Within PBEsol, monoclinic HfAg2In [P2/m, No. 10] is found to have an average of the 14 shortest interatomic distances from the Hf site of 3.080 Å.